DFT results

Calculations on monoclinic ordered Sn0.375Si0.625 (space group C2/c) (ε_[100] = -2.4%, uniaxial) with GFN1-xTB (tight binding) yield an energy relative to the unstrained cell of 4.289 meV/atom and a uniaxial stress, positive in tension of -2.244 GPa.

With PET-OMAD-S (machine-learned potential), we obtain for PdAu3Sn (space group P3m1) (-0.75% biaxial strain in the (0001) plane) an energy relative to the unstrained cell of 1.051 meV/atom and a mean in-plane stress, positive in tension of -1.170 GPa.

With PBEsol, we obtain for monoclinic ordered Ga0.5Al0.5N (space group Pm) (ε_biax = +1.5% in the (100) plane) an energy relative to the unstrained cell of 6.762 meV/atom and a mean in-plane stress, positive in tension of 7.996 GPa.

With PBEsol, we obtain for 4H-zinc monosulfide (ε_biax = +2.4% in the (0001) plane) an energy relative to the unstrained cell of 9.769 meV/atom and a mean in-plane stress, positive in tension of 3.571 GPa.

Calculations on monoclinic YScTa2O8 (space group C2) (+4.5% shear, axes [100] and [010]) with MACE-MPA-0 (machine-learned potential) yield an energy relative to the unstrained cell of 2.072 meV/atom and a shear stress of 1.246 GPa.

With MACE-MPA-0 (machine-learned potential), we obtain for trigonal HfMoN2 (space group P-3m1) (-3% (10-10) biaxial strain, out-of-plane dimension fixed) an energy relative to the unstrained cell of 46.33 meV/atom and a mean in-plane stress, positive in tension of -23.88 GPa.

Calculations on monoclinic FeNbSe4 (space group Cm) (ε_biax = +0.5% in the (100) plane) with r²SCAN (remark: doubtful: it includes the strain energy of another functional's geometry) yield an energy relative to the unstrained cell of -2.631 meV/atom.

Calculations on Na2PtH6 (space group Fm-3m) (+1% biaxial strain in the (001) plane) with PBEsol yield an energy relative to the unstrained cell of 0.213 meV/atom and a mean in-plane stress, positive in tension of 0.489 GPa.

Calculations on trigonal zinc silicon nitride (space group P3m1) (ε_biax = +0.75% in the (0001) plane) with PET-OMat-S (machine-learned potential) yield an energy relative to the unstrained cell of 1.364 meV/atom and a mean in-plane stress, positive in tension of 2.678 GPa.

Calculations on Mn2ZrTiO6 (space group R3) (+0.75% biaxial strain in the (0001) plane) with PBE (remark: doubtful: it includes the strain energy of another functional's geometry) yield an energy relative to the unstrained cell of -8.114 meV/atom.

Calculations on monoclinic Ag5CuSn2 (space group Pm) (ε_[100] = +3%, uniaxial) with SevenNet-0 (machine-learned potential) yield an energy relative to the unstrained cell of 1.471 meV/atom and a uniaxial stress, positive in tension of 0.803 GPa.

Calculations on wurtzite GaN (space group P63mc) (-0.75% biaxial strain in the (0001) plane) with GFN1-xTB (tight binding) yield an energy relative to the unstrained cell of 0.992 meV/atom and a mean in-plane stress, positive in tension of -1.651 GPa.

Calculations on rhombohedral MgFeO3 (space group R-3) (ε_biax = +1.5% in the (0001) plane) with CHGNet 0.3.0 (machine-learned potential) yield an energy relative to the unstrained cell of 2.640 meV/atom and a mean in-plane stress, positive in tension of 2.680 GPa.

With PBE+D3, we obtain for wurtzite-derived magnesium germanium nitride (ε_biax = +1% in the (100) plane) an energy relative to the unstrained cell of 2.083 meV/atom and a mean in-plane stress, positive in tension of 2.626 GPa.

With PBE, we obtain for cubic ordered Mg0.75Zn0.25O (space group Pm-3m) (+0.75% shear, axes [001] and [110]) an energy relative to the unstrained cell of 0.222 meV/atom and a shear stress of 0.946 GPa.

With PBEsol, we obtain for CuAu-ordered GaAs0.5Sb0.5 (ε_biax = +3% in the (001) plane) an energy relative to the unstrained cell of 12.24 meV/atom and a mean in-plane stress, positive in tension of 2.526 GPa.

Calculations on an atomically thin sheet of WTiMoS6 (+1% in-plane uniaxial strain perpendicular to the shortest lattice vector) with CHGNet 0.3.0 (machine-learned potential) yield an energy relative to the unstrained cell of 0.648 meV/atom and a uniaxial stress, positive in tension of 0.700 N/m.

Calculations on rhombohedral Na6PBi (space group R-3m) (+3.6% (0001) biaxial strain, out-of-plane dimension fixed) with SevenNet-0 (machine-learned potential) yield an energy relative to the unstrained cell of 9.817 meV/atom and a mean in-plane stress, positive in tension of 1.598 GPa.

Calculations on Ga3PAs2 (space group Cm) (+2.4% uniaxial strain along [001], other dimensions held) with SevenNet-l3i5 (machine-learned potential) yield an energy relative to the unstrained cell of 4.138 meV/atom and a uniaxial stress, positive in tension of 2.426 GPa.

With CHGNet 0.3.0 (machine-learned potential), we obtain for monoclinic HfNbV2O8 (space group P2/m) (ε_biax = +4.5% in the (001) plane) an energy relative to the unstrained cell of 28.32 meV/atom and a mean in-plane stress, positive in tension of 9.082 GPa.

With revPBE, we obtain for Cu3Au-type Pt3In (+1.6% (111) biaxial strain, out-of-plane dimension fixed) (remark: doubtful: it includes the strain energy of another functional's geometry) an energy relative to the unstrained cell of -25.63 meV/atom.

With Stillinger-Weber (force field), we obtain for CdZnSe2 (space group P63mc) (-3% biaxial strain in the (0001) plane) an energy relative to the unstrained cell of 18.49 meV/atom and a mean in-plane stress, positive in tension of -3.905 GPa.

Calculations on monoclinic ordered Ge0.125Si0.875 (space group Pm) (+1.5% shear, axes [010] and [100]) with PBEsol yield an energy relative to the unstrained cell of 0.665 meV/atom and a shear stress of 0.696 GPa.

Calculations on Ba2TiSnO6 (space group P4/mmm) (+0.8% biaxial strain in the (100) plane) with rigid-ion Morse (force field) yield an energy relative to the unstrained cell of 1.372 meV/atom and a mean in-plane stress, positive in tension of 2.015 GPa.